DFT results

Q: What does HISS give for the Au_Si substitutional defect near the interface of HfO2/SiO2-capped Si0.75Ge0.25(001) strained to Si (3.0 Å into the Si0.75Ge0.25 from interface 1, the upper (001) face of Si0.75Ge0.25 against SiO2) (remark: one site in one model; shallow levels aren't counted)?
A: The stable charge with the Fermi level at the VBM of Si0.75Ge0.25 is 0.00 e and the stable charge with the Fermi level at the CBM of Si0.75Ge0.25 is -1 e.

Task: estimate the r²SCAN+rVV10 result for a 6-atom Pt cluster on bare RuAl(110) (lowest form found, unreacted with the surface) (remark: this method missed its lab check; a larger cell may hold a lower, longer shape; the program warned about an electronic state; the slab's magnetism may be an artefact).
Answer: binding energy per atom against isolated adatoms (positive if bound) 0.23 eV, energy to detach one atom as an isolated adatom 0.33 eV, energy per atom relative to the bulk metal 0.04 eV, binding energy per atom against free atoms (positive if bound) 6.07 eV, energy to split into adsorbed clusters of 4 and 2 atoms 0.82 eV and energy to split into adsorbed clusters of 3 and 3 atoms 0.34 eV

Task: estimate the r2SCAN meta-GGA result for one excess Ge atom in orthorhombic titanium disilicide (Fddd, #70) (having taken the site of one Si, which it pushed off).
Answer: Bader charge of Ge -0.62 e, magnetic moment of Ge 0 μB, relaxation volume 20.3 Å³, shortest Ge-Si distance 2.55 Å and shortest Ge-Ti distance 2.58 Å

Q: What does HSE06 hybrid DFT give for the Ca-Mg pair (Ca_La–Mg_Al) in rhombohedral LAO (in its lowest form at each charge) (remark: rough, as the host's stress is far from linear; the pair may not be bound; not checked against measurements)?
A: The relaxation volume (charge -2, Fermi level at the valence band top) is 6.2 Å³, the relaxation volume (charge -2, Fermi level at the conduction band bottom) is 9.1 Å³, the slope of the formation energy with tensile biaxial strain in the (001) plane (charge -2, Fermi level at the valence band top) is -123 meV/% and the slope of the formation energy with tensile strain under uniaxial stress along [100] (charge -2, Fermi level at the valence band top) is -27 meV/%.